- InGaSn2 (space group P4/mmm), Zn-on-Ga substitution, substituted fraction x = 1/8: r2SCAN (remark: doubtful: the cells may differ in a second way, such as a distortion that only some of them made, so their differences needn't come from the stated change) density of states within about 0.4 eV of the Fermi level 0.456 states/eV per atom
- CrMn3S6 (space group R-3), Zn-on-Mn substitution (site 2 of 2), substituted fraction x = 1/9: r2SCAN+rVV10 density of states within about 0.4 eV of the Fermi level 0.344 states/eV per atom, spin polarisation near the Fermi level 94.16 %, net spin moment of the cell 22 μB, largest spin moment on one atom 4.152 μB
- A15 V3Au: r2SCAN+SOC density of states within about 0.4 eV of the Fermi level 1.348 states/eV per atom
- TiNbGe (space group P4/nmm), Mg substituting for Ti, 1 in 8: HSE06 density of states within about 0.4 eV of the Fermi level 0.518 states/eV per atom